1. Li₂ZrTe₃ [C2/m]: r²SCAN formation enthalpy -1.10 eV/atom
2. GaSn₂Br₄Cl [I4/mcm]: r²SCAN formation enthalpy -0.80 eV/atom
3. TlZnMoO4(OH) [P21]: r2SCAN+rVV10 formation enthalpy -1.66 eV/atom
4. N-diniobium pentoxide: r²SCAN formation enthalpy -2.88 eV/atom; vs observed: Nb2O5 (phase not stated): formation enthalpy = -455.2 kcal/mol, or -2.82 eV/atom (298 K, combustion calorimetry)